Q: What does DD-PBE0 on HSE06 geometries give for B on C's site next to N on C's site in 4H-SiC [P63mc] (4H polytype, charge +1, spin 1/2, on the hexagonal site of C and the quasi-cubic site of C, about C1 symmetry, nucleus: C with 4 Si at 1.89 to 1.91 Å, 3.07 Å from the atom with the most spin)?
A: The A_iso(¹³C) is 13.4 MHz, the ¹³C anisotropic hyperfine parameter b (A∥ = a + 2b) is 10.8 MHz and the Voronoi atomic spin population ρ is 0.099 electrons.